PET-MAD-S 1.6 (machine-learned potential) predicts that Ta5Ge3 (I4/mcm) (+1.2% biaxial strain in the (001) plane) has a strain energy E_s of 5.145 meV atom⁻¹ and an average in-plane stress (σ_xx + σ_yy)/2 (tensile > 0) of 4.150 GPa.

PBE gives wurtzite Si0.5Ge0.5 (under uniaxial strain of -3.6% in the [0001] direction, other dimensions fixed) a ⟨d_NN⟩ of 2.386 Å, a minimum distance from Si to its nearest neighbors of 2.386 Å and a longest Si bond length in the first coordination shell of 2.405 Å.

optB86b-vdW gives orthorhombic MnNiP (Pnma) a magnetic moment of 0.63 μ_B/atom.

HSE06 predicts that a sheet of Fe2AsI has a magnetic moment of 1.64 μ_B/atom.